DFT results

According to PBEsol, BaLaCu10 (space group Pmmm) has an E_form of 0.0 eV per atom.
At the Boltzmann equation in PET-MAD, on a structure that the potential relaxed and DFT didn't level, cadmium selenite (space group Pnma) (temperature: 300) shows a directionally averaged lattice contribution to the thermal conductivity at 300 K (MLFF + BTE) of 3.74 W m-1 K-1, a phonon thermal conductivity in the direction of highest conductivity at 300 K from Boltzmann transport calculations with an ML potential of 4.25 W m-1 K-1, a smallest principal value of the MLIP-based BTE lattice thermal conductivity tensor at 300 K of 3.25 W m-1 K-1, a ratio of κ_L along the most conductive direction to that along the least conductive at 300 K (Boltzmann transport, ML interatomic potential) of 1.31, a directionally averaged lattice thermal conductivity κ_L of the isotopically pure crystal at 300 K from the phonon BTE with an ML potential of 3.77 W m-1 K-1 and a phonon ⟨Γ/ω⟩ at 300 K (MLIP, BTE) of 3.45 %.
At the r²SCAN level, Sb2TeBr (space group R-3m) shows a r2SCAN electronic dielectric constant of 16.35.
At the r²SCAN level, the (010) surface of ZrVO4 (space group P2/c) shows a WF of 5.5 eV.